TiCl4 on clean monoclinic ZrO2(001), coverage 0.93 per nm², reacted: split into TiCl3 (on O and Zr) and Cl (on Zr), 1 Ti-Cl bond opened; HSE06-D3//r2SCAN+rVV10 (remark: not checked against measurements; the surface is metastable, as it has a lower form; other products may be lower); reactive adsorption energy from the gas (negative if exothermic) -4.54 eV
acetic acid adsorbed on bare rutile SnO2(110), coverage 0.78 per nm², reacted: split into C2H3O2 (on Sn) and H (on O), 1 O-H bond opened; r2SCAN+rVV10 (remark: depends on the slab's thickness; other products may be lower); reactive adsorption energy from the gas (negative if exothermic) -3.18 eV
SiCl4 adsorption on AlN(0001) covered by NH2 on 0.75 and NH3 on 0.25 of the top Al atoms, coverage 1.00 per nm², reacted: split into SiNH2Cl3 (with NH2 from the surface, unbound) and Cl (on Al), 1 Si-Cl bond opened; RPBE-D3//r2SCAN+rVV10 (remark: not checked against measurements; the slab has an unscreened polarization field; other products may be lower); reactive adsorption energy from the gas (negative if exothermic) -1.29 eV
AlMe2Cl adsorbed on dried amorphous SiO2, with strained, exposed Si and 1.4 free OH per nm², coverage 0.69 per nm², reacted: split into AlCH3Cl (on O) and CH3 (on Si), 1 Al-C bond opened; ωB97M-V//r2SCAN+rVV10 (remark: the same calculation in r2SCAN+rVV10 missed its lab check; one small patch, and a learned potential made the glass; counts from the monomer, though the vapour can be largely dimers; the surface is metastable, as it has a lower form; other products may be lower); reactive adsorption energy from the gas (negative if exothermic) -3.64 eV
Si(OEt)4 adsorbed on Ir(111), with a quarter layer of O in fcc hollows (2×2), coverage 0.98 per nm², reacted: split into SiC6H15O3 (on Ir and O) and C2H5O (on Ir), 1 Si-O bond opened; vdW-DF2 (remark: not checked against measurements; other products may be lower); reactive adsorption energy from the gas (negative if exothermic) -0.72 eV
TiCl4 adsorbate on a clean amorphous Al2O3 substrate, coverage 0.90 per nm², reacted: split into TiCl3 (on Al and O) and Cl (on Al), 1 Ti-Cl bond opened; RPBE-D3//r2SCAN+rVV10 (remark: not checked against measurements; one small patch, and a learned potential made the glass; other products may be lower); reactive adsorption energy from the gas (negative if exothermic) -2.56 eV
atomic O adsorbed on hydroxylated β-Ga2O3(010), with 5.8 terminal OH and 5.8 bridging OH per nm², coverage 0.73 per nm², reacted: O2H (with OH from the surface, on Ga); HSE06-D3//r2SCAN+rVV10 (remark: not checked against measurements; other products may be lower); reactive adsorption energy from the gas (negative if exothermic) -1.74 eV
CF2 on H-terminated Si0.5Ge0.5(100)-(2×1), with one H per dimer atom, coverage 0.82 per nm², reacted: its C on 1 Ge and 1 Si, inserted into a surface bond, and in the surface 1 Ge-Si bond opened; RPBE-D3//r2SCAN+rVV10 (remark: not checked against measurements; one random arrangement of the alloy; other products may be lower); reactive adsorption energy from the gas (negative if exothermic) -2.00 eV
ClF3 on clean monoclinic HfO2(-111), coverage 0.76 per nm², reacted: split into FCl (on O) and 2 × F (on Hf), 2 Cl-F bonds opened; ωB97M-V//r2SCAN+rVV10 (remark: not checked against measurements; other products may be lower); reactive adsorption energy from the gas (negative if exothermic) -3.93 eV
AlMe3 adsorbed on fluorinated anatase TiO2(001), with 4.7 terminal F per nm², coverage 0.78 per nm², reacted: split into AlCH3 (on F and O) and C2H6 (unbound), 2 Al-C bonds opened and 1 C-C bond formed; rev-vdW-DF2//r2SCAN+rVV10 (remark: not checked against measurements; electrons probably enter the slab's conduction band, so it's sensitive to the cell and method; the real surface's reconstruction is left out; counts from the monomer, though the vapour can be largely dimers; other products may be lower); reactive adsorption energy from the gas (negative if exothermic) -2.76 eV
HCl adsorbed on GaN(10-10) with one NH2 on each top Ga and one H on each top N, coverage 1.01 per nm², reacted: split into Cl (unbound) and H (on N), 1 Cl-H bond opened; RPBE-D3//r2SCAN+rVV10 (remark: not checked against measurements; other products may be lower); reactive adsorption energy from the gas (negative if exothermic) -1.54 eV
EtI adsorbed on bare Co(0001), coverage 1.19 per nm², reacted: split into C2H5 (on Co) and I (on Co), 1 I-C bond opened; r2SCAN+rVV10 (remark: this method missed its lab check; other products may be lower); reactive adsorption energy from the gas (negative if exothermic) -2.75 eV
GaEt3 adsorbed on bare Si(100), with buckled dimers (p(2×2)), coverage 0.85 per nm², reacted: split into GaC4H10 (on Si) and C2H5 (on Si), 1 Ga-C bond opened; ωB97M-V//r2SCAN+rVV10 (remark: the same calculation in r2SCAN+rVV10 missed its lab check; other products may be lower); reactive adsorption energy from the gas (negative if exothermic) -3.28 eV
O3 on bare TiN(111) (Ti termination), coverage 1.08 per nm², reacted: split into 3 × O (on Ti), 2 O-O bonds opened; r2SCAN+rVV10 (remark: this method missed its lab check; may include a change of the slab's magnetic state; the slab's magnetism is unchecked; the slab's magnetism is probably much exaggerated); reactive adsorption energy from the gas (negative if exothermic) -19.10 eV
COS adsorbed on bare NiAl(110), coverage 1.08 per nm², reacted: split into CO (on Ni) and S (on Al and Ni), 1 S-C bond opened; r2SCAN+rVV10 (remark: this method missed its lab check; other products may be lower); reactive adsorption energy from the gas (negative if exothermic) -2.75 eV
H2S adsorbed on hydroxylated hexagonal La2O3(0001), with 10.0 OH per nm², coverage 0.83 per nm², reacted: split into SH (on La) and H (on O), 1 S-H bond opened; RPBE-D3//r2SCAN+rVV10 (remark: not checked against measurements; one of several forms of this termination; the surface is metastable, as it has a lower form; other products may be lower); reactive adsorption energy from the gas (negative if exothermic) -1.17 eV
SiMe3Cl adsorbed on fluorinated bixbyite Y2O3(111), with 3.1 bridging F per nm², coverage 0.52 per nm², reacted: split into SiC3H9 (on O) and Cl (on Y), 1 Si-Cl bond opened; r2SCAN+rVV10 (remark: not checked against measurements; other products may be lower); reactive adsorption energy from the gas (negative if exothermic) -2.12 eV
MoO2Cl2 adsorbed on the hydroxylated (10-10) surface of wurtzite ZnO carrying 3.0 terminal OH, 3.0 bridging OH and 3.0 H2O per nm², coverage 0.75 per nm², reacted: split into MoO3HCl (with OH from the surface, unbound) and Cl (on Zn), 1 Mo-Cl bond opened; RPBE-D3//r2SCAN+rVV10 (remark: not checked against measurements; other products may be lower); reactive adsorption energy from the gas (negative if exothermic) -1.42 eV
RuCpEt(CO)2 adsorbed on Ru(0001), with a quarter layer of O in hcp hollows (2×2), coverage 0.99 per nm², reacted: split into RuC7H5O2 (on Ru) and C2H5 (on Ru), 1 Ru-C bond opened; rev-vdW-DF2 (remark: not checked against measurements; other products may be lower); reactive adsorption energy from the gas (negative if exothermic) -3.02 eV
MoO2Cl2 on W(110) with one threefold-hollow O per two surface W atoms in a (2×1) arrangement, coverage 0.88 per nm², reacted: split into MoO2Cl (on W) and Cl (on W), 1 Mo-Cl bond opened; r2SCAN+rVV10 (remark: not checked against measurements; other products may be lower); reactive adsorption energy from the gas (negative if exothermic) -2.81 eV
clean c-TaN(100) substrate, distorted, after HBr adsorption, coverage 0.65 per nm², reacted: split into Br (on Ta) and H (on Ta), 1 Br-H bond opened; RPBE (remark: the same calculation in r2SCAN+rVV10 missed its lab check; the thin slab distorts; the surface is metastable, as it has a lower form); reactive adsorption energy from the gas (negative if exothermic) -2.19 eV
NO on unpassivated NiSi(010) in Pnma notation (short axis = b), coverage 0.89 per nm², reacted: split into N (on Ni and Si) and O (on Si), 1 N-O bond opened; rev-vdW-DF2 (remark: not checked against measurements; the thin slab distorts; the surface is metastable, as it has a lower form; other products may be lower); reactive adsorption energy from the gas (negative if exothermic) -5.74 eV
EtSH adsorbed on bare β-Si3N4(0001), coverage 0.67 per nm², reacted: split into C2H5S (on N and Si) and H (on Si), 1 S-H bond opened; rev-vdW-DF2//r2SCAN+rVV10 (remark: not checked against measurements; the surface is metastable, as it has a lower form; other products may be lower); reactive adsorption energy from the gas (negative if exothermic) -3.15 eV
Hf(NMe2)4 adsorbed on Ge(100)-(2×1), with one Cl on each dimer atom, coverage 0.78 per nm², reacted: HfC8H24N4Cl (with Cl from the surface, on Ge); rev-vdW-DF2//r2SCAN+rVV10 (remark: not checked against measurements; other products may be lower); reactive adsorption energy from the gas (negative if exothermic) -1.07 eV